ωB97M-V//r2SCAN+rVV10 run on pristine amorphous HfO2 surface, etch step *HfBr3 + HBr(g) → *HfBr3-Br + H (on 1 O) (HBr splitting its H-Br bond; once the site has reacted with 3 HBr), cell area 1.19 nm² (remark: not checked against measurements; one patch of a glass that a learned potential made) finished: adsorption energy before reaction (negative if bound) = -0.29 eV
r2SCAN+rVV10 run on amorphous SiO2 with 1.4 free OH per nm², etch step (*O)3SiF + HF(g) → (*O)2SiF2 + *OH (HF breaking the Si-O back bond), at the Si that starts bonded to F at 1.58, O at 1.62, O at 1.64 and O at 1.66 Å, whose 1.66 Å bond breaks, 1.45 nm² cell (remark: not checked against measurements; one patch of a glass that a learned potential made; one site of one small amorphous model; the surface is metastable, as it has a lower form) finished: adsorption energy before reaction (negative if bound) = -0.47 eV, reaction energy (from the separated reactants to the product) = -1.96 eV, reaction energy (from the separated reactants to the product, at the best site found) = -2.01 eV
rev-vdW-DF2//r2SCAN+rVV10 run on clean Si(001)-2×1, reaction SiH2Cl2(g) → SiHCl2* + H* (dissociative adsorption) at the two atoms of one dimer (bare Si and bare Si), 2.36 nm² cell (remark: not checked against measurements) finished: adsorption energy before reaction (negative if bound) = -0.37 eV, reaction energy (from the separated reactants to the product) = -2.18 eV
rev-vdW-DF2//r2SCAN+rVV10 run on Si0.5Ge0.5(100)-(2×1), with one Cl on each dimer atom, etch step (*Ge)(*GeCl)(*Si)SiCl + HCl(g) → (*Ge)(*GeCl)SiCl2 + *SiH (HCl breaking the Si-Si back bond), cell area 1.22 nm² (remark: not checked against measurements; one random arrangement of the alloy) finished: adsorption energy before reaction (negative if bound) = -0.14 eV, reaction energy (from the separated reactants to the product) = -0.06 eV
rev-vdW-DF2//r2SCAN+rVV10 run on clean GaN(10-10) (ε_∥ = −3.0%), reaction Ga(CH3)3(g) → Ga(CH3)2* + CH3* (dissociative adsorption; Ga(CH3)2 goes to the N atom and CH3 to the Ga atom) at two bonded surface atoms (bare Ga and bare N), surface supercell of 1.24 nm² (remark: not checked against measurements) finished: adsorption energy before reaction (negative if bound) = -1.50 eV, reaction energy (from the separated reactants to the product) = -2.37 eV
HSE06-D3(BJ)//r2SCAN+rVV10 run on 4H-SiC(0001) with single-bilayer steps and hydrogen passivation everywhere but the reaction site, reaction SiCl2(g) → SiCl2* (addition to dangling bonds; the Si atom bridges the two sites) at two neighbouring atoms of a step's edge (bare C and bare C), surface supercell of 2.62 nm² (remark: not checked against measurements; one of the step's bonds has already formed; other bonds change too) finished: adsorption energy before reaction (negative if bound) = -2.73 eV
HSE06-D3(BJ)//r2SCAN+rVV10 run on β-phase ZrF4(100), ligand transfer F* + GeCl4 → Cl* + GeFCl3, which hands Cl to a top Zr atom (originally bonded to 6 F), cell area 1.54 nm² (remark: not checked against measurements) finished: adsorption energy before reaction (negative if bound) = -0.58 eV, reaction energy (from the separated reactants to the separated products) = 0.35 eV, reaction energy (from the separated reactants to the adsorbed products, before desorption) = -0.27 eV, desorption energy of the gaseous product = 0.62 eV
ωB97M-V//r2SCAN+rVV10 run on Cl-passivated Ge(110), reaction SiH2Cl2(g) + Cl* → H* + SiHCl3(g) (exchange with a surface group; the two bonds swap partners) at a surface Ge atom, surface supercell of 1.36 nm² (remark: not checked against measurements; includes the strain of a crowded layer) finished: adsorption energy before reaction (negative if bound) = -0.35 eV, reaction energy (from the separated reactants to the separated products) = -0.70 eV, reaction energy (from the separated reactants to the adsorbed products, before desorption) = -1.07 eV, desorption energy of the gaseous product = 0.37 eV
rev-vdW-DF2//r2SCAN+rVV10 run on fluorinated anatase TiO2(001), with 4.7 terminal F per nm², etch step HBr(g) → Br (on 1 Ti) + H (on 1 O) (HBr splitting its H-Br bond, starting over Ti and O), cell area 1.28 nm² (remark: not checked against measurements) finished: adsorption energy before reaction (negative if bound) = -0.23 eV, reaction energy (from the separated reactants to the product) = -0.62 eV
RPBE//r2SCAN+rVV10 run on otherwise H-covered Si0.25Ge0.75(001)-2×1, reaction SiH2Cl2(g) → SiH2Cl* + Cl* (dissociative adsorption) at the two atoms of one dimer (bare Si and bare Si), 2.51 nm² cell (remark: not checked against measurements; one random arrangement of the alloy) finished: adsorption energy before reaction (negative if bound) = 0.34 eV, reaction energy (from the separated reactants to the product) = -1.61 eV
rev-vdW-DF2//r2SCAN+rVV10 run on fluorinated α-Al2O3(0001), with 15.3 F per nm², ligand transfer F* + SiCl3(CH3) → Cl* + SiFCl2(CH3), which hands Cl to a top Al atom (originally bonded to 3 O and 3 F), 1.37 nm² cell (remark: not checked against measurements) finished: adsorption energy before reaction (negative if bound) = -0.29 eV, reaction energy (from the separated reactants to the separated products, in the surface's lowest form found) = 0.64 eV
r2SCAN+rVV10 run on β-Si3N4(0001) with 6.0 NH2 and 6.0 NH per nm², etch step (*N)2(*NH)SiBr + H2O(g) → (*N)2SiBr(OH)···*NH2 (H2O adding across the Si-N back bond (to *NH)), 1.50 nm² cell (remark: not checked against measurements) finished: adsorption energy before reaction (negative if bound) = -0.55 eV
rev-vdW-DF2//r2SCAN+rVV10 run on adsorbate-free Co(0001), reaction EtSH → SEt* + H* (dissociative adsorption), surface supercell of 0.84 nm² (remark: not checked against measurements) finished: adsorption energy before reaction (negative if bound) = -1.27 eV, reaction energy (from the separated reactants to the product) = -2.11 eV, reaction energy (from the separated reactants to the product, at the best site found) = -2.28 eV